First-principles data

r²SCAN run on LiH3As2O7 (space group #12) finished: O 2p orbital occupancy per atom = 5.0, mean energy of the filled oxygen 2p states measured from the valence band edge = -2.42 eV
r2SCAN+rVV10 shifted to the HSE06 gap run on C12H9N2O5PV (space group P21/m) finished: real part of the refractive index for E ∥ b at 589 nm = 1.61, n(589 nm) at 40° from c = 2.01, principal refractive index at 589 nm (27° from a) = 2.12
r2SCAN+rVV10 run on Ni2IrTe6 (space group #12), Mössbauer hyperfine parameters of 193Ir finished: Ir Mössbauer isomer shift with respect to iridium metal = -0.51 mm/s
r²SCAN run on YCu6Zn6 (space group #71) finished: Y 4d PDOS at EF (states/eV/Y atom) = 1.42, Cu 3d PDOS at EF (states/eV/Cu atom) = 0.10, Zn 3d PDOS at EF (states/eV/Zn atom) = 0.008
r²SCAN run on Ti3O (space group P-31c) finished: real part of the dielectric function at 633 nm = 1.7, imaginary relative permittivity (2nk) at 633 nm = 25
r²SCAN run on ScHf2Zn2 (space group #63) finished: lightness in the CIE L*a*b* color space = 78, a* = 0.00, CIELAB b* = 0.00, CIELAB chroma C* = 0.00
r²SCAN run on CaCu6Sn6 (space group #71) finished: Vzz at the Ca nucleus = -0.38 ×10²¹ V/m², asymmetry parameter η of the Ca EFG tensor = 0.99, Ca quadrupolar coupling magnitude = 0.378 MHz, position of the highest-frequency peak in the calcium NQR spectrum = 0.072 MHz
r²SCAN run on LaNiPtAl2 (space group #129) finished: width of the hyperbolic region = 0.00 eV, interband ε2 averaged over 800–2500 nm = 38
r²SCAN run on Zr2MoAg (space group #123) finished: modulus of rigidity (G) = 33.5 GPa, Young's modulus E = 92.3 GPa, lateral contraction ratio ν = 0.38, density = 8.24 g/cm^3, bulk modulus = 122 GPa, universal elastic anisotropy index = 0.42
r²SCAN run on Gd(HF)(BF4)2F (space group #11) finished: Vzz at the Gd nucleus = 14.6 ×10²¹ V/m², asymmetry parameter η of the Gd EFG tensor = 0.06, Gd quadrupolar coupling magnitude = 449 MHz, position of the highest-frequency peak in the gadolinium NQR spectrum = 224 MHz, Vzz at the H nucleus = 3.16 ×10²¹ V/m², asymmetry parameter η of the H EFG tensor = 0.03
r2SCAN+rVV10 run on NaLiOsBr6 (space group P-31c) finished: electron effective mass = 8.60 m0
r²SCAN run on Ba2LaPd4Sn3 (space group #115) finished: real part of the dielectric function at 633 nm = -1.0, imaginary relative permittivity (2nk) at 633 nm = 11